Calculated properties

Hf6VSb2 [P-62m], at 3 GPa | r2SCAN | volume: 20.5 Å³/atom
calcium nickel oxide (CaNiO2) [P4/mmm, #123] | WC | magnetic moment: 0.10 μB/atom
Ti2V2Si2C [Cm, #8], at a pressure of 9 GPa | r2SCAN | density of states within about 0.2 eV of the Fermi level: 0.592 states/eV per atom
C5H5N3O [P-1, #2], at a pressure of 6 GPa | HSE06+D3(BJ) | theoretical smallest direct gap: 3.483 eV
C5H8BrIN2OS [P-1, #2] | SevenNet-l3i5+D3(BJ) (machine-learned potential) | formation energy: -0.32 eV/atom
ZrTiSe2Te2 [P-3m1, #164] | r2SCAN+rVV10 | density of states within about 0.2 eV of the Fermi level: 0.428 states/eV per atom
Ti-Mn-Pd-Cd compound TiMnPdCd [Pmmm, #47], -1.5% isotropic strain within the (010) plane | PBEsol (remark: doubtful) | longest distance from Ti to its first shell of neighbours: 2.921 Å | strain normal to the (010) plane: 1.597 %
K3Ag3SbAs [R3m, #160] | LDA | median energy of the optical transitions: 2.714 eV
Sn2SbTeSe3 [C2, #5] | SevenNet-0 (machine-learned potential) | formation energy: -0.31 eV/atom
Ca2Al2SiGeO8F2 [C2, #5] | r2SCAN | shear modulus (Hill average): 73.17 GPa | Young's modulus (Hill average): 185.2 GPa | Poisson's ratio (Hill average): 0.266 | longitudinal speed of sound in a polycrystal: 7.817 km/s | transverse speed of sound in a polycrystal: 4.415 km/s
BSe [P63/mmc, #194] | LDA | density of states within about 0.2 eV of the Fermi level: 0.198 states/eV per atom | mean Fermi velocity: 10.78 10⁵ m/s | energy relative to the R-3m structure: 1130 meV/atom
α-KrF2 [I4/mmm, #139] | HSE06+D3(BJ) | theoretical smallest direct gap: 5.210 eV
Co-Ni compound CoNi5 [P-62m, #189], -1% isotropic strain within the (0001) plane | r2SCAN | volume: 10.4 Å³/atom
PbCd2STe2 [Imm2, #44] | revM11 | theoretical band gap: 5.84 eV
2H-NbSe2 [P63/mmc], +1.5% uniaxial strain along [1-100] | PBEsol+DMFT | largest lasting moment of a d shell in the paramagnet: 0.308 μB | largest instantaneous moment of a d shell: 1.714 μB | mass enhancement of the quasiparticles: 1.221
NbTa2Ge2Si4 [Fmm2, #42] | HSE06 | formation energy: -0.38 eV/atom